## N on O's site with added H near the interface of amorphous Al2O3 on amorphous InGaZnO4, 2.7 Å into the amorphous InGaZnO4 from interface 2
TASK results
remark: one site in one model; a metastable level in HSE06; includes a wider rearrangement of the stack; an unsure charge correction; its depth differs with its charge; the same calculation in HSE06 missed its lab check
transition level above valence band of amorphous InGaZnO4 (+3/+2): 1.28 eV

## N_O with an additional F near the a-SiO2/a-InGaZnO4 interface, model 2, 3.5 Å into the a-InGaZnO4 from interface 1
HISS results
remark: one site in one model; a metastable level in HSE06; includes a wider rearrangement of the stack; the same calculation in HSE06 missed its lab check
transition level above valence band of amorphous InGaZnO4 (-1/-2): 1.95 eV